First-principles data

DFT-HSE06 gives Br₂Cl₃Np (Imm2, orthorhombic) a calculated electronic band gap of 2.05 eV. r2SCAN+rVV10 predicts that γ-GeSe (P63mc) has a single-crystal elastic constant C11 of 117 GPa, a single-crystal elastic constant C12 of 32.9 GPa, a single-crystal elastic constant C13 of 9.8 GPa, a single-crystal elastic constant C33 of 30.6 GPa and a single-crystal elastic constant C44 of 11.1 GPa. DFT-HSE06 gives O₂Zr (P4/n, tetragonal) a calculated electronic band gap of 5.02 eV. In the lab, O2Zr (phase not stated) shows a band gap of 5.8 eV (indirect). DFT-r2SCAN gives HfMoPdZr (P4mm, tetragonal) a Re εr at 633 nm wavelength of 1.4 and an imaginary part of the dielectric function at 633 nm of 23. DFT-r2SCAN gives Rb₂Na₂CmO₄ (C2/m, monoclinic) an absolute local spin moment on curium including SOC of 5.36 Bohr magnetons. r2SCAN+U gives CeCl₆Pu (P6̄, hexagonal) a Ce spin moment magnitude (with SOC) of 0.98 Bohr magnetons, a Pu spin moment magnitude (with SOC) of 4.63 Bohr magnetons and a net μ_spin (SOC) of 5.84 μB per formula unit. DFT-r2SCAN predicts that Mo₃TaW₈ (C2/m, monoclinic) has a volume-specific absorption cross-section σ_abs/V of a small sphere in H₂O (400–700 nm) of 10 μm²/μm³ and a volume-specific absorption cross-section σ_abs/V of a small sphere in H₂O (700–1350 nm) of 4.6 μm²/μm³. r2SCAN+rVV10 predicts that Fr₄S₅Sb₂ (Cm, monoclinic) has a distance between the nearest antimony and sulfur atoms of 2.39 Å and a distance between the nearest francium and sulfur atoms of 3.43 Å.